Calculated properties

When the reaction N-H* + InMe3 → N-InMe2* + CH4 (first ligand exchange) on amorphous Si3N4 with 4.3 NH2 and 4.3 NH per nm² (1.16 nm² cell) is calculated with HSE06-D3(BJ)//r2SCAN+rVV10 (remark: one patch of a glass that a learned potential made), the calculated thin-slab E_g including surface states prior to reaction is 4.34 eV, the vacuum-aligned highest occupied eigenvalue of the initial slab is -5.17 eV, the slab LUMO energy relative to vacuum before the reaction step is -0.83 eV and the calculated thin-slab band gap including surface states at the transition state is 4.07 eV. We ran HSE06-D3(BJ)//r2SCAN+rVV10 on the etch step (*Si)(*SiH)2Si• + NF3(g) → (*Si)(*SiH)2SiF + NF2(g) (the dangling bond taking F from NF3) on H-covered Si(110) with one adatom bound to each topmost Si (1.25 nm² surface cell) (remark: its k-points omit Γ, so the gap may be too wide) and found that its calculated E_g of the thin slab before reaction, surface states included is 1.57 eV, its pre-reaction highest occupied energy level of the slab with respect to vacuum is -5.28 eV, its lowest unoccupied level of the slab relative to the vacuum level before reaction is -3.71 eV, its calculated band gap of the thin slab at the transition state, including surface states is 1.42 eV, its calculated electronic gap of the thin product slab (surface states included, no gas-phase products present) is 2.51 eV and its highest occupied eigenvalue of the reacted slab, referenced to the vacuum level, with no gas-phase products present is -5.69 eV. We ran HSE06-D3(BJ)//r2SCAN+rVV10 on the reaction Ta-O-H* + GaMe3 → Ta-O-GaMe2* + CH4 (next cycle's ligand exchange; following O-H* + TaCl5 → O-TaCl4* + HCl and then O-TaCl4* + H2O → O-TaCl3(OH)* + HCl and then O-TaCl3(OH)* + H2O → O-TaCl2(OH)2* + HCl and then O-TaCl2(OH)2* + H2O → O-TaCl(OH)3* + HCl and then O-TaCl(OH)3* + H2O → O-Ta(OH)4* + HCl; the grafted Ta is bonded to one O and one OH of the surface) on α-cristobalite SiO₂(101) with a single-silanol surface concentration of 4.9 × 10¹⁴ cm⁻² (1.63 nm² supercell) and found that its calculated thin-slab E_g including surface states prior to reaction is 6.97 eV, its vacuum-aligned highest occupied eigenvalue of the initial slab is -8.42 eV and its slab LUMO energy relative to vacuum before the reaction step is -1.46 eV. When the etch step (*GeH)(*Si)2Si(OH) + H2O(g) + H2O(g) → (*Si)2Si(OH)2 + *GeH2 + H2O(g) (H2O breaking the Si-Ge dimer bond, with a second H2O as the proton's relay) on (100) surface of Si₀.₅Ge₀.₅ whose dimers each carry OH on silicon and H on germanium, on alternate sides of the row (central Si, starting bonds to O/Si/Si/Ge = 1.66/2.35/2.36/2.47 Å, dissociation of the 2.47 Å bond, 1.22 nm² per cell) is calculated with r2SCAN+rVV10 (remark: its k-points omit Γ, so the gap may be too wide; one random arrangement of the alloy), the calculated E_g of the thin slab before reaction, surface states included is 1.49 eV, the calculated band gap of the thin slab at the transition state, including surface states is 1.50 eV and the calculated electronic gap of the thin product slab (surface states included, no gas-phase products present) is 1.56 eV.